Simulation summary

- Sn2Ge2Se3Te [Pm], -0.75% biaxial strain in the (001) plane: rev-vdW-DF2 E(ε) − E(0) 0.881 meV per atom, average in-plane stress (σ_xx + σ_yy)/2 (tensile > 0) -0.602 GPa
- CrTaO4 [Cmmm], -3% biaxial strain in the (001) plane, other dimensions held: MACE-MPA-0 (machine-learned potential) E(ε) − E(0) 31.80 meV per atom, average in-plane stress (σ_xx + σ_yy)/2 (tensile > 0) -16.13 GPa
- Sb2Te3 [R-3m], +0.5% biaxial strain in the (0001) plane: PBE+D3(BJ) E(ε) − E(0) 0.333 meV per atom, average in-plane stress (σ_xx + σ_yy)/2 (tensile > 0) 0.365 GPa
- ScZnAlO4 [R3m], -3.6% biaxial strain in the (0001) plane: PET-OMat-S (machine-learned potential) E(ε) − E(0) 29.07 meV per atom, average in-plane stress (σ_xx + σ_yy)/2 (tensile > 0) -12.38 GPa
- NbMoS4 [P-3m1], -1.6% biaxial strain in the (0001) plane: PBE+D3(BJ) E(ε) − E(0) 8.119 meV per atom, average in-plane stress (σ_xx + σ_yy)/2 (tensile > 0) -4.389 GPa
- CrHf4NbN6 [P-3m1], +1.2% uniaxial strain along [0001]: PET-OMat-S (machine-learned potential) E(ε) − E(0) 1.104 meV per atom, uniaxial stress (tension positive) 2.625 GPa
- HfTi3O8 [C222], -1.5% biaxial strain in the (100) plane: GFN1-xTB (tight binding) E(ε) − E(0) 2.956 meV per atom, average in-plane stress (σ_xx + σ_yy)/2 (tensile > 0) -2.964 GPa
- GeSi4C4Sn [Imm2], +1% biaxial strain in the (001) plane: DFT-LDA (remark: doubtful) E(ε) − E(0) 2.354 meV per atom
- rock-salt PbTe [Fm-3m], +2.4% uniaxial strain along [001]: DFT (PBEsol) E(ε) − E(0) 6.630 meV per atom, uniaxial stress (tension positive) 2.605 GPa
- Fe4N [Pm-3m], -0.5% uniaxial strain along [001]: rSCAN (remark: doubtful) E(ε) − E(0) 0.207 meV per atom, uniaxial stress (tension positive) -1.153 GPa
- CdI2-type NiTe2, -3% uniaxial strain along [0001]: PBE+D3(BJ) (remark: doubtful) E(ε) − E(0) 4.686 meV per atom
- delta′-NbN, -2% biaxial strain in the (11-20) plane: PET-OMAD-S (machine-learned potential) E(ε) − E(0) 14.60 meV per atom, average in-plane stress (σ_xx + σ_yy)/2 (tensile > 0) -11.37 GPa
- CoNi2Si6 [P-3m1], +1.5% biaxial strain in the (0001) plane, other dimensions held: PET-MAD-S 1.6 (machine-learned potential) E(ε) − E(0) 6.127 meV per atom, average in-plane stress (σ_xx + σ_yy)/2 (tensile > 0) 4.767 GPa
- ScInNb2O8 [P2], +3% shear strain between [001] and [010]: MACE-MPA-0 (machine-learned potential) E(ε) − E(0) 2.086 meV per atom, tangential stress 1.796 GPa
- TiVO4 [I-4m2], +2% biaxial strain in the (110) plane: SevenNet-l3i5 (machine-learned potential) E(ε) − E(0) 4.730 meV per atom, average in-plane stress (σ_xx + σ_yy)/2 (tensile > 0) 3.232 GPa
- SnSiO4 [C2], -1% biaxial strain in the (001) plane: DFT (PBE) E(ε) − E(0) 0.870 meV per atom, average in-plane stress (σ_xx + σ_yy)/2 (tensile > 0) -0.484 GPa
- Sr2HfTiO6 [Amm2], +1.5% biaxial strain in the (001) plane: DFT-LDA E(ε) − E(0) 5.639 meV per atom, average in-plane stress (σ_xx + σ_yy)/2 (tensile > 0) 4.891 GPa
- AgCu2Au [P3m1], +1.2% biaxial strain in the (10-10) plane: PET-MAD-S 1.6 (machine-learned potential) E(ε) − E(0) 2.067 meV per atom, average in-plane stress (σ_xx + σ_yy)/2 (tensile > 0) 1.799 GPa
- TaNbO5 [Pmm2], +3.6% shear strain between [010] and [100]: DFT (PBEsol) E(ε) − E(0) 1.126 meV per atom, tangential stress 0.722 GPa
- TiMoCo4 [F-43m], +0.5% uniaxial strain along [111]: MACE-MPA-0 (machine-learned potential) E(ε) − E(0) 0.175 meV per atom, uniaxial stress (tension positive) 0.955 GPa
- RuPdNi2Ge4 [Pm], +0.5% biaxial strain in the (001) plane: MACE-MPA-0 (machine-learned potential) E(ε) − E(0) 0.398 meV per atom, average in-plane stress (σ_xx + σ_yy)/2 (tensile > 0) 0.858 GPa
- Si2N2O [Cmc21], +2% biaxial strain in the (001) plane: DFT (PBEsol) (remark: doubtful) E(ε) − E(0) 10.13 meV per atom
- orthorhombic perovskite BaTiO3, -0.8% biaxial strain in the (001) plane: rigid-ion Morse (force field) (remark: doubtful) E(ε) − E(0) 1.816 meV per atom, average in-plane stress (σ_xx + σ_yy)/2 (tensile > 0) -2.873 GPa
- Na2BiSbO6 [R3], +1% biaxial strain in the (0001) plane, other dimensions held: DFT (r2SCAN) E(ε) − E(0) 2.118 meV per atom, average in-plane stress (σ_xx + σ_yy)/2 (tensile > 0) 2.725 GPa